First-principles data

With r2SCAN+rVV10, we obtain for amorphous La80Hf20 oxynitride with 44% N (remark: a learned potential made the glass) a ρ of 6.841 g/cc, a modulus of elasticity in tension of 81.5 GPa, an average cation coordination of 5.61, an average bond length of 2.414 angstrom and an energy of formation of -2.68 eV atom⁻¹.

With r2SCAN+rVV10, we obtain for amorphous hafnium aluminum oxynitride (Al/(Hf+Al) = 0.22, N/(N+O) = 0.5) (remark: a learned potential made the glass) a ρ of 8.978 g/cc, a modulus of elasticity in tension of 163 GPa, an average cation coordination of 5.56, an average bond length of 2.092 angstrom and an energy of formation of -2.59 eV atom⁻¹.

With r2SCAN+rVV10, we obtain for amorphous Hf50Si50 oxynitride with 50% N (remark: a learned potential made the glass) a ρ of 6.676 g/cc, a modulus of elasticity in tension of 154 GPa, an average cation coordination of 4.96, an average bond length of 1.963 angstrom and an energy of formation of -2.31 eV atom⁻¹.

With r2SCAN+rVV10, we obtain for amorphous La0.92Ba0.08O1.46 (remark: a learned potential made the glass) a ρ of 5.956 g/cc, a modulus of elasticity in tension of 63.7 GPa, an average cation coordination of 6.02, an average bond length of 2.455 angstrom and an energy of formation of -3.58 eV atom⁻¹.

Calculations on Fe0.62B0.17Co0.14Ni0.07 glass with r²SCAN (remark: a learned potential made the glass) yield a ρ of 7.644 g/cc, a mean coordination of 12.3, an average bond length of 2.475 angstrom and an energy of formation of 0.0205 eV atom⁻¹.

Calculations on amorphous silicon aluminum strontium oxynitride (Al/(Si+Al+Sr) = 0.405, Sr/(Si+Al+Sr) = 0.1, N/(N+O) = 0.3) with a learned potential yield a ρ of 2.979 g/cc, a total atomic number density of 78.86 atoms/nm³ and a mean coordination of the cations of 4.417.

Calculations on amorphous Sb50Te50 with r2SCAN+rVV10 (remark: a learned potential made the glass) yield a ρ of 5.914 g/cc, a modulus of elasticity in tension of 20.7 GPa, a mean coordination of 2.69, an average bond length of 2.900 angstrom and an energy of formation of 0.0294 eV atom⁻¹.

Calculations on Fe0.55Co0.34Ta0.11 glass with r²SCAN (remark: a learned potential made the glass) yield a ρ of 9.537 g/cc, a mean coordination of 12.7, an average bond length of 2.615 angstrom and an energy of formation of 0.0714 eV atom⁻¹.

Calculations on amorphous Si0.4Y0.36Al0.24O1.7 with r2SCAN+rVV10 (remark: a learned potential made the glass) yield a ρ of 3.685 g/cc, a modulus of elasticity in tension of 99.9 GPa, an average cation coordination of 5.03, an average bond length of 1.992 angstrom and an energy of formation of -3.37 eV atom⁻¹.

Calculations on amorphous La64Zr36 oxide with r2SCAN+rVV10 (remark: a learned potential made the glass) yield a ρ of 5.994 g/cc, a modulus of elasticity in tension of 96.2 GPa, an average cation coordination of 6.60, an average bond length of 2.361 angstrom and an energy of formation of -3.71 eV atom⁻¹.

With r2SCAN+rVV10, we obtain for amorphous Si0.51K0.3B0.19O1.46 (remark: a learned potential made the glass) a ρ of 2.202 g/cc, an average bond length of 2.139 angstrom and an energy of formation of -2.74 eV atom⁻¹.

With r2SCAN+rVV10, we obtain for amorphous Ti0.7Nb0.3O2.15 (remark: a learned potential made the glass) a ρ of 4.046 g/cc, a modulus of elasticity in tension of 99.9 GPa, an average cation coordination of 5.55, an average bond length of 1.943 angstrom and an energy of formation of -3.13 eV atom⁻¹.

Calculations on amorphous Si0.4Al0.3P0.3O2 with r2SCAN+rVV10 (remark: a learned potential made the glass) yield a ρ of 2.465 g/cc, a modulus of elasticity in tension of 74.1 GPa, an average cation coordination of 4.07, an average bond length of 1.639 angstrom and an energy of formation of -2.83 eV atom⁻¹.

Calculations on amorphous silicon aluminum calcium oxynitride (Al/(Si+Al+Ca) = 0.35, Ca/(Si+Al+Ca) = 0.13, N/(N+O) = 0.5) with r2SCAN+rVV10 (remark: a learned potential made the glass) yield a ρ of 2.924 g/cc, a modulus of elasticity in tension of 152 GPa, an average cation coordination of 4.36, an average bond length of 1.895 angstrom and an energy of formation of -2.13 eV atom⁻¹.

Calculations on amorphous Cu73Y27 with r²SCAN (remark: a learned potential made the glass) yield a ρ of 7.031 g/cc, a mean coordination of 11.5, an average bond length of 2.816 angstrom and an energy of formation of -0.155 eV atom⁻¹.

Calculations on amorphous Sn0.65In0.25Ga0.1Ox with r2SCAN+rVV10 (remark: a learned potential made the glass) yield a ρ of 6.595 g/cc, a modulus of elasticity in tension of 126 GPa, an average cation coordination of 5.75, an average bond length of 2.078 angstrom and an energy of formation of -1.78 eV atom⁻¹.

With r2SCAN+rVV10, we obtain for amorphous Se0.35Te0.3As0.27Si0.08 (remark: a learned potential made the glass) a ρ of 4.685 g/cc, a modulus of elasticity in tension of 16.3 GPa, a mean coordination of 2.46, an average bond length of 2.502 angstrom and an energy of formation of -0.0489 eV atom⁻¹.

Calculations on amorphous Si0.43La0.24Nb0.19Bi0.14O1.9 with r2SCAN+rVV10 (remark: a learned potential made the glass) yield a ρ of 4.804 g/cc, a modulus of elasticity in tension of 66.4 GPa, an average cation coordination of 5.33, an average bond length of 2.103 angstrom and an energy of formation of -2.96 eV atom⁻¹.

Calculations on amorphous S0.41Sb0.4Se0.1Te0.09 with r2SCAN+rVV10 (remark: a learned potential made the glass) yield a ρ of 4.602 g/cc, a modulus of elasticity in tension of 20.2 GPa, a mean coordination of 2.49, an average bond length of 2.583 angstrom and an energy of formation of -0.181 eV atom⁻¹.

With r2SCAN+rVV10, we obtain for amorphous silicon barium zirconium oxynitride (Ba/(Si+Ba+Zr) = 0.2, Zr/(Si+Ba+Zr) = 0.06, N/(N+O) = 0.63) (remark: a learned potential made the glass) a ρ of 3.766 g/cc, a modulus of elasticity in tension of 120 GPa, an average cation coordination of 4.86, an average bond length of 2.136 angstrom and an energy of formation of -1.87 eV atom⁻¹.

With a learned potential, we obtain for amorphous silicon aluminum yttrium oxynitride (Al/(Si+Al+Y) = 0.405, Y/(Si+Al+Y) = 0.08, N/(N+O) = 0.22) a ρ of 2.937 g/cc, a total atomic number density of 79.97 atoms/nm³ and a mean coordination of the cations of 4.306.

With r2SCAN+rVV10, we obtain for amorphous La0.5Pb0.5O1.25 (remark: a learned potential made the glass) a ρ of 7.102 g/cc, a modulus of elasticity in tension of 43.9 GPa, an average cation coordination of 4.80, an average bond length of 2.385 angstrom and an energy of formation of -2.52 eV atom⁻¹.

Calculations on amorphous Se0.437Te0.403Ge0.16 with a learned potential yield a ρ of 4.774 g/cc, a total atomic number density of 29.47 atoms/nm³ and a mean coordination number ⟨r⟩ of 2.387.

With r2SCAN+rVV10, we obtain for amorphous Zr0.51Ti0.32La0.17O1.92 (remark: a learned potential made the glass) a ρ of 5.240 g/cc, a modulus of elasticity in tension of 120 GPa, an average cation coordination of 6.40, an average bond length of 2.161 angstrom and an energy of formation of -3.59 eV atom⁻¹.

Calculations on Co0.41Fe0.4B0.14Ta0.05 glass with r²SCAN (remark: a learned potential made the glass) yield a ρ of 8.716 g/cc, a mean coordination of 12.3, an average bond length of 2.497 angstrom and an energy of formation of 0.0230 eV atom⁻¹.

Calculations on amorphous Ti0.51Al0.49O1.75 with r2SCAN+rVV10 (remark: a learned potential made the glass) yield a ρ of 3.668 g/cc, a modulus of elasticity in tension of 148 GPa, an average cation coordination of 5.26, an average bond length of 1.893 angstrom and an energy of formation of -3.26 eV atom⁻¹.

Calculations on amorphous Ge33Te67 with r2SCAN+rVV10 (remark: a learned potential made the glass) yield a ρ of 5.430 g/cc, a modulus of elasticity in tension of 22.8 GPa, a mean coordination of 2.72, an average bond length of 2.681 angstrom and an energy of formation of 0.0559 eV atom⁻¹.

With r2SCAN+rVV10, we obtain for amorphous Ge47Te43S10 (remark: a learned potential made the glass) a ρ of 5.279 g/cc, a modulus of elasticity in tension of 30.2 GPa, a mean coordination of 2.95, an average bond length of 2.654 angstrom and an energy of formation of 0.0171 eV atom⁻¹.

With r²SCAN, we obtain for Zr0.65Cu0.35 glass (remark: a learned potential made the glass) a ρ of 7.070 g/cc, a mean coordination of 12.2, an average bond length of 3.004 angstrom and an energy of formation of -0.00661 eV atom⁻¹.

With r²SCAN, we obtain for Co0.76P0.24 glass (remark: a learned potential made the glass) a ρ of 7.982 g/cc, a mean coordination of 11.8, an average bond length of 2.474 angstrom and an energy of formation of -0.152 eV atom⁻¹.

Calculations on amorphous Zr0.5Ti0.39Bi0.11O1.94 with r2SCAN+rVV10 (remark: a learned potential made the glass) yield a ρ of 5.344 g/cc, a modulus of elasticity in tension of 121 GPa, an average cation coordination of 6.10, an average bond length of 2.091 angstrom and an energy of formation of -3.31 eV atom⁻¹.

Calculations on amorphous Nb0.71Bi0.29O2.21 with r2SCAN+rVV10 (remark: a learned potential made the glass) yield a ρ of 5.541 g/cc, a modulus of elasticity in tension of 63.6 GPa, an average cation coordination of 5.69, an average bond length of 2.079 angstrom and an energy of formation of -2.52 eV atom⁻¹.